{"compound": "O₆RhSc₃", "space_group": "R3̄, rhombohedral", "method": "r2SCAN", "bulk modulus B [GPa]": 194}